Computed values

| compound | symmetry | system | functional | remark | result |
|---|---|---|---|---|---|
| monoclinic Zn5S3Se2 | Cm | - | vdW-DF2 | - | volume 23 Å³/atom |
| monoclinic Ag2CdGeSe2Te2 | C2 | uniaxial strain ∥ [010]: -0.5% | PET-MAD-S 1.6 (machine-learned potential) | - | volume 29 Å³/atom |
| tetragonal LiHf2Ti | P4/mmm | - | HISS | - | density of states within about 0.2 eV of the Fermi level 0.488 states/eV per atom; mean Fermi velocity 3.184 10⁵ m/s; shear modulus (Hill average) 46.72 GPa; Young's modulus (Hill average) 112.7 GPa; elastic constant C11 165.0 GPa; elastic constant C12 17.07 GPa |
| orthorhombic Cd7S4Te3 | Imm2 | - | DFT (r2SCAN) | - | volume 29 Å³/atom |
| tetragonal Cd2Hg3Te5 | I-4m2 | - | DFT (r2SCAN) | - | formation energy -0.3 eV/atom |
| orthorhombic Ca6Ni3Pd2Rh | Immm | - | DFT-LDA | - | volume 18 Å³/atom |
| monoclinic Cu2Ga2Se3Te | C2 | applied [100]–[010] shear of +2.4% | DFT-LDA | - | energy relative to the unstrained cell 1.731 meV/atom; shear stress 1.032 GPa |
| HgZnTe2 | I-42d | - | DFT (r2SCAN) | - | formation energy -0.4 eV/atom |
| LiLa2AuO2Te2 | P-4m2 | +1.5% biaxial strain in the (001) plane | DFT (PBEsol) | doubtful | mean electronic relative permittivity 8.864; long-wavelength refractive index (mean over directions) 2.977 |
| tetragonal In3BN2P2 | P-4m2 | +1.5% biaxial strain parallel to (001) | TM | - | density of states within about 0.2 eV of the Fermi level 0.104 states/eV per atom; energy relative to the unstrained cell 3.081 meV/atom; mean in-plane stress, positive in tension 2.126 GPa |
| orthorhombic Ru2AgCu3 | Amm2 | pressurized to 1.5 GPa | BEEF-vdW | - | density of states within about 0.2 eV of the Fermi level 1.248 states/eV per atom |
| tetragonal Co4Al3GaGe4 | I4mm | - | LAK | - | net magnetic moment 0.2 μB/atom |
| NaLiZnPbSe4 | Pc | - | vdW-DF3-opt2 | - | mean electron effective mass 0.19 m_e |
| trigonal NaLiZnS2 | P3m1 | - | DFT (PBEsol) | without LO-TO splitting | highest zone-center phonon frequency 440 cm-1 |
| tetragonal InGa2N3 | I-4m2 | +3% [001] uniaxial strain, lateral dimensions fixed | DD-RSH-CAM | doubtful: the k-mesh, or the interpolation on it, may be too coarse | calculated band gap 1.4 eV |
| tetragonal Ba4PBiO | I4mm | - | HSEsol | - | elastic constant C13 22.74 GPa; elastic constant C33 69.03 GPa; elastic constant C44 17.13 GPa; Poisson's ratio (Hill average) 0.284; longitudinal speed of sound in a polycrystal 3.400 km/s; transverse speed of sound in a polycrystal 1.868 km/s |
| MgPd2Cu | Fm-3m | - | PET-OMat-S (machine-learned potential) | without LO-TO splitting | highest zone-center phonon frequency 278 cm-1 |
| tetragonal SrPdZnAl2 | I4mm | - | DFT (PBEsol) | - | lowest optical phonon at the zone centre (negative if imaginary) 103.0 cm⁻¹ |
| half-Heusler ZrPdGe | F-43m | - | DFT (PBEsol) | - | elastic constant C44 74.94 GPa; Poisson's ratio (Hill average) 0.320; longitudinal speed of sound in a polycrystal 5.306 km/s; transverse speed of sound in a polycrystal 2.728 km/s; elastic Debye temperature 341.8 K |
| Hf3S4Te2 | C2/m | -1% biaxial strain in the (100) plane | rVV10 | - | longest distance from Hf to its first shell of neighbours 2.884 Å; strain normal to the (100) plane 1.103 % |
| NiAs-type baria | P6_3/mmc | -2% biaxial strain parallel to (11-20) | DFT (r2SCAN) | - | energy relative to the unstrained cell 6.795 meV/atom; mean in-plane stress, positive in tension -2.635 GPa |
| CrIr3 | Pm-3m | - | DFT (r2SCAN) | - | volume 14 Å³/atom |
| NbRh2Cu | P4/mmm | - | PET-OMat-S (machine-learned potential) | - | lowest optical phonon at the zone centre (negative if imaginary) 129.7 cm⁻¹ |
| rhombohedral AgGaSSe | R3m | - | r²SCAN+D3(BJ) | - | lowest optical phonon at the zone centre (negative if imaginary) -26.23 cm⁻¹ |
| tetragonal Ti2TaNbGe4As4 | I4mm | - | TM | - | volume 16 Å³/atom |
| tetragonal ScV2Ga4 | I4/mmm | - | SG4 | - | volume 15 Å³/atom |
| monoclinic Ca4Mg2SbAsBi2 | Cm | - | DFT (PBEsol) | - | calculated band gap 0.2 eV |
| tetragonal Cu3BiS4 | I-42m | same cell size and shape as Cu3SbS4 | HISS | - | calculated band gap 0.0 eV |
| trigonal Sn2NiF6 | P-3 | - | rVV10 | - | lowest optical phonon at the zone centre (negative if imaginary) -52.57 cm⁻¹ |
| rhombohedral Mg2InN | R-3m | - | DFT (PBEsol) | without LO-TO splitting | highest zone-center phonon frequency 487 cm-1 |
| PbBrI | R-3m | +2% biaxial strain in the (0001) plane | HSE06+D3 | - | strain normal to the (0001) plane -2.236 % |
| orthorhombic digallium pentatelluride | Cmc2_1 | - | BEEF-vdW | - | formation energy -0.2 eV/atom |